At the scalar-relativistic ωB97M-V level, an isolated C⁰–Bi⁰ atom pair (head-on impact, CM-frame energies, lowest electronic state obtained) (remark: not checked against measurements) shows a distance of closest approach (at 300 eV) of 0.685 Å, a distance of closest approach (at 1000 eV) of 0.4688 Å and a distance of closest approach (at 3000 eV) of 0.3095 Å.

At the scalar-relativistic r²SCAN level, an isolated Zr⁰–Au⁰ atom pair (head-on impact, CM-frame energies, lowest electronic state obtained) (remark: not checked against measurements) shows a distance of closest approach (at 300 eV) of 0.964 Å, a distance of closest approach (at 1000 eV) of 0.726 Å and a distance of closest approach (at 3000 eV) of 0.530 Å.

According to scalar-relativistic CCSD(T), an isolated Tc⁰–Rh⁰ atom pair (head-on impact, CM-frame energies, lowest electronic state obtained) (remark: not checked against measurements) has a distance of closest approach (at 1 eV) of 1.719 Å, a distance of closest approach (at 3 eV) of 1.648 Å, a distance of closest approach (at 10 eV) of 1.512 Å, a distance of closest approach (at 30 eV) of 1.344 Å, a distance of closest approach (at 100 eV) of 1.122 Å and a distance of closest approach (at 1000 eV) of 0.687 Å.

At the scalar-relativistic LDA level, an isolated K⁰–Kr⁰ atom pair (head-on impact, CM-frame energies, lowest electronic state obtained) (remark: not checked against measurements) shows a distance of closest approach (at 1 eV) of 2.422 Å, a distance of closest approach (at 3 eV) of 2.133 Å, a distance of closest approach (at 10 eV) of 1.788 Å, a distance of closest approach (at 30 eV) of 1.448 Å, a distance of closest approach (at 100 eV) of 1.081 Å and a distance of closest approach (at 300 eV) of 0.800 Å.

According to scalar-relativistic CCSD(T), an isolated pair of neutral Mn and Os atoms (lowest electronic state found, head-on collision, by centre-of-mass energy) (remark: not checked against measurements; lacks spin-orbit coupling, which matters here) has a distance of closest approach (at 1 eV) of 1.821 Å, a distance of closest approach (at 30 eV) of 1.276 Å and a distance of closest approach (at 100 eV) of 1.056 Å.

At the scalar-relativistic r²SCAN level, an isolated Y⁰–Mo⁰ atom pair (head-on impact, CM-frame energies, lowest electronic state obtained) (remark: not checked against measurements) shows a distance of closest approach (at 1 eV) of 1.844 Å, a distance of closest approach (at 3 eV) of 1.749 Å, a distance of closest approach (at 10 eV) of 1.581 Å, a distance of closest approach (at 30 eV) of 1.385 Å, a distance of closest approach (at 100 eV) of 1.138 Å and a distance of closest approach (at 300 eV) of 0.907 Å.

According to scalar-relativistic Hartree-Fock, an isolated pair of neutral Cl and Mo atoms (lowest electronic state found, head-on collision, by centre-of-mass energy) (remark: not checked against measurements) has a distance of closest approach (at 1000 eV) of 0.548 Å and a distance of closest approach (at 3000 eV) of 0.3748 Å.

According to scalar-relativistic CCSD(T), an isolated Na⁰–W⁰ atom pair (head-on impact, CM-frame energies, lowest electronic state obtained) (remark: not checked against measurements; lacks spin-orbit coupling, which matters here) has a distance of closest approach (at 30 eV) of 1.281 Å and a distance of closest approach (at 100 eV) of 0.986 Å.